Crystal; Case; Theory; Remark; Result
gaseous Mo(NCMe)⁻; sextet, anion of: (acetonitrile)molybdenum; ωB97X-D3(BJ); a ground state's spin is unsure; distance between Mo and N 2.055 angstrom
Ta(N(CH3)2)5(NH2) adsorbed on N-terminated ε-TaN(10-11); -; optB88-vdW//rev-vdW-DF2; "the same calculation in rev-vdW-DF2 missed its lab check; some starts fell apart, so it may be short-lived"; formation energy (reference phases: Ta(s), CH4(g), NH3(g), H2(g)) 4.55 eV